Simulation summary

At the r²SCAN+rVV10 level, hexagonal Ta9Co2S6 (P-62m) shows a density of states within about 0.4 eV of the Fermi energy of 0.499 states/eV per atom. At the PET-OMat-S (machine-learned potential) level, orthorhombic LiAgCu4Ga2S8 (Amm2) shows a V/N of 19.3 Å3/atom. According to WC, orthorhombic NiCu3Ru5 (Imm2) has a density of states within about 0.4 eV of the Fermi energy of 0.970 states/eV per atom. At the HSEsol level, a (100) surface slab of Ca4GeS5 (thickness t ≈ 9 Å (ordered-cell indices), Pb substitution at the outermost Ca sites) shows a CBM depth below vacuum of 2.47 eV.